Calculated properties

At the r²SCAN with half a core hole level, the O atom (of those within 4 Å) whose 1s level changes most at an O vacancy (charge +2) in a-GaZnO (Ga:Zn = 5:1) (remark: such values missed their lab check; a learned potential made the glass; some sites include a lasting rearrangement of the glass) shows a shift of the onset of the O K-edge absorption (relative to the same atom without the defect, mean over the 6 sites where it's bonded to 2 Ga and 1 Zn) of -0.15 eV, a shift of the onset of the O K-edge absorption (relative to the same atom without the defect, mean over the 20 sites where it's bonded to 3 Ga) of 0.15 eV, a shift of the onset of the O K-edge absorption (relative to the same atom without the defect, mean over the 5 sites where it's bonded to 3 Ga and 1 Zn) of -0.02 eV, a shift of the centroid of the O K-edge absorption (relative to the same atom without the defect, mean over 35 sites) of -0.13 eV, a shift of the centroid of the O K-edge absorption (relative to the same atom without the defect, lowest of 35 sites) of -0.79 eV and a shift of the centroid of the O K-edge absorption (relative to the same atom without the defect, highest of 35 sites) of 0.62 eV. According to r²SCAN with half a core hole, an O atom (of a hydroxyl; neighbours Ga at 1.92 Å (which has 4 O), Zn at 2.08 Å (4 O), Zn at 2.22 Å (5 O); H at 0.970 Å; 0.97 Å from the defect) at interstitial H (charge +1; as a hydroxyl; nearest metals Ga at 2.4 Å, Zn at 2.5 Å, Zn at 2.6 Å, Ga at 2.8 Å and Zn at 3.1 Å) in a-GaZnO (Ga:Zn = 1:2) (remark: such values missed their lab check; a learned potential made the glass) has a shift of the onset of the O K-edge absorption (relative to the same atom without the defect) of 2.13 eV and a shift of the centroid of the O K-edge absorption (relative to the same atom without the defect) of 0.98 eV. At the r²SCAN with half a core hole level, an O atom (neighbours Ga at 1.89 Å (which has 4 O), Ga at 1.92 Å (4 O), Ga at 1.94 Å (4 O); 2.19 Å from the defect) at an O vacancy (charge +2; the missing O was bonded to 3 Ga; nearest metals Ga at 1.7 Å, Ga at 1.9 Å, Ga at 2.5 Å, Ga at 3.3 Å and Zn at 3.3 Å) in amorphous Ga-Zn oxide (Ga:Zn = 2:1) (remark: such values missed their lab check; a learned potential made the glass; includes a lasting rearrangement of the glass) shows a shift of the onset of the O K-edge absorption (relative to the same atom without the defect) of 0.37 eV and a shift of the centroid of the O K-edge absorption (relative to the same atom without the defect) of -0.30 eV. At the r²SCAN with half a core hole level, the O atom (of those within 4 Å) whose 1s level changes most at an O vacancy (charge 0) in a-GaZnO (Ga:Zn = 1:5) (remark: such values missed their lab check; a learned potential made the glass; some sites include a lasting rearrangement of the glass) shows a shift of the onset of the O K-edge absorption (relative to the same atom without the defect, highest of 28 sites) of -0.13 eV, a scatter (1σ) of the shift of the onset of the O K-edge absorption (over 28 sites) of 0.20 eV, a shift of the onset of the O K-edge absorption (relative to the same atom without the defect, mean over the 8 sites where it's bonded to 1 Ga and 2 Zn) of -0.42 eV, a shift of the onset of the O K-edge absorption (relative to the same atom without the defect, mean over the 6 sites where it's bonded to 1 Ga and 3 Zn) of -0.45 eV, a shift of the onset of the O K-edge absorption (relative to the same atom without the defect, mean over the 3 sites where it's bonded to 3 Zn) of -0.30 eV and a shift of the onset of the O K-edge absorption (relative to the same atom without the defect, mean over the 9 sites where it's bonded to 4 Zn) of -0.31 eV. According to r²SCAN with half a core hole, an O atom (of a hydroxyl; neighbours Ga at 1.99 Å (which has 5 O), In at 2.25 Å (6 O), In at 2.28 Å (6 O); H at 1.008 Å; 1.01 Å from the defect) at interstitial H (charge +1; as a hydroxyl; nearest metals In at 2.6 Å, In at 2.6 Å, Ga at 2.6 Å, Ga at 2.7 Å and In at 3.0 Å) in a-In–Ga–Zn–O with cation ratio In:Ga:Zn = 3:2:1 (remark: such values missed their lab check; a learned potential made the glass) has a shift of the onset of the O K-edge absorption (relative to the same atom without the defect) of 1.91 eV and a shift of the centroid of the O K-edge absorption (relative to the same atom without the defect) of 1.32 eV. At the r²SCAN with a full core hole level, an O atom (neighbours In at 2.05 Å (which has 5 O), In at 2.09 Å (6 O), In at 2.19 Å (6 O); 2.94 Å from the defect) at an O vacancy (charge 0; the missing O was bonded to 1 In, 2 Ga and 1 Zn; nearest metals Ga at 1.6 Å, Ga at 1.6 Å, In at 2.2 Å, Zn at 2.4 Å and In at 3.7 Å) in a-In–Ga–Zn–O with cation ratio In:Ga:Zn = 2:1:1 (remark: such values missed their lab check; a learned potential made the glass) shows a shift of the onset of the O K-edge absorption (relative to the same atom without the defect) of -0.53 eV and a shift of the centroid of the O K-edge absorption (relative to the same atom without the defect) of 0.07 eV. At the LAK with a full core hole on r²SCAN geometries level, an O atom (neighbours Zn at 1.95 Å (which has 4 O), In at 2.02 Å (5 O), In at 2.04 Å (4 O); 2.39 Å from the defect) at an O vacancy (charge +2; the missing O was bonded to 3 In and 1 Zn; nearest metals In at 2.3 Å, Zn at 2.5 Å, In at 2.7 Å, In at 3.2 Å and In at 3.3 Å) in a-InZnO (In:Zn = 1:2) (remark: such values missed their lab check; a learned potential made the glass) shows a shift of the onset of the O K-edge absorption (relative to the same atom without the defect) of -0.05 eV and a shift of the centroid of the O K-edge absorption (relative to the same atom without the defect) of -0.17 eV. At the LAK with a full core hole on r²SCAN geometries level, an O atom (of a hydroxyl; neighbours In at 2.15 Å (which has 5 O), In at 2.34 Å (6 O), In at 2.52 Å (5 O); H at 0.978 Å; 0.98 Å from the defect) at interstitial H (charge +1; as a hydroxyl; nearest metals In at 2.6 Å, In at 2.7 Å, In at 2.8 Å, In at 2.9 Å and Ga at 3.1 Å) in a-In–Ga–Zn–O with cation ratio In:Ga:Zn = 4:2:3 (remark: such values missed their lab check; a learned potential made the glass) shows a shift of the onset of the O K-edge absorption (relative to the same atom without the defect) of 2.38 eV and a shift of the centroid of the O K-edge absorption (relative to the same atom without the defect) of 0.78 eV. At the r²SCAN with half a core hole level, an O atom (of a hydroxyl; neighbours In at 2.15 Å (which has 5 O), In at 2.19 Å (6 O); H at 0.972 Å; 0.97 Å from the defect) at interstitial H (charge +1; as a hydroxyl; nearest metals Zn at 2.6 Å, In at 2.6 Å, In at 2.7 Å, Ga at 3.4 Å and Ga at 3.4 Å) in InGaZnO4 quenched into the amorphous state at 270 K ps⁻¹ (remark: such values missed their lab check; a learned potential made the glass) shows a shift of the onset of the O K-edge absorption (relative to the same atom without the defect) of 2.61 eV and a shift of the centroid of the O K-edge absorption (relative to the same atom without the defect) of 1.39 eV.